{"formula": "H₄N₂TeZn", "sg": "#4", "case": "neutral vacant H site (site 1 of 4), cell size N_atoms = 32", "xc": "GGA-PBEsol", "remark": "doubtful", "computed largest energy gap near the Fermi level [eV]": 1.446}
{"formula": "AgBC₄N₄", "sg": "#215", "case": "P incorporated on the N sublattice, substituted fraction x = 1/16", "xc": "SCAN+rVV10", "computed largest energy gap near the Fermi level [eV]": 3.784, "computed gap between the highest occupied and lowest unoccupied levels [eV]": 3.784}
{"formula": "In4GaAl3P8", "sg": "Pm", "case": "Zn substituting for Al (site 3 of 3), 1 in 6", "xc": "r²SCAN", "computed largest energy gap near the Fermi level [eV]": 1.548, "computed gap between the highest occupied and lowest unoccupied levels [eV]": 0.000}
{"formula": "AcIPt", "case": "neutral vacant Pt site in a sheet, cell size N_atoms = 24", "xc": "HSE06", "computed largest energy gap near the Fermi level [eV]": 0.203, "computed gap between the highest occupied and lowest unoccupied levels [eV]": 0.203}